WC gives Fe4Ir2GaGe (iron iridium gallium germanide) (space group P-4m2) a density of states within about 0.2 eV of the Fermi level of 0.539 states/eV per atom, a spin polarisation near the Fermi level of -25.29 % and a largest spin moment on one atom of 2.812 μB. HSE06+D3(BJ) gives C34H22S4 (space group C2/m) (at 0.5 GPa) a mean electron mass of 1.71 m_e.